We ran TASK on V_Si near the SiO2/Si0.75Ge0.25(110) interface (Si0.75Ge0.25 pseudomorphic to Si) (in the Si0.75Ge0.25, 2.9 Å away from interface 1, site bonded to 2 germanium and 2 silicon atoms) (remark: one site in one model; shallow levels aren't counted; includes a wider rearrangement of the stack; its rebonding leaves an atom further out short of a bond) and found that its stable charge with the Fermi level at the VBM of Si0.75Ge0.25 is 0.00 e and its stable charge with the Fermi level at the CBM of Si0.75Ge0.25 is -2 e.